Compound & System & Functional & Remark & Adsorption energy (negative if bound) [eV] \\
\hline
WCl5 adsorbed on dried amorphous SiO2, with strained, exposed Si and 1.4 free OH per nm² & coverage 0.69 per nm², intact & r2SCAN+rVV10 & this method missed its lab check; one small patch, and a learned potential made the glass; the surface is metastable, as it has a lower form; at best metastable, as a reacted form is lower in r2SCAN+rVV10; a bond of the surface opens & -1.34 \\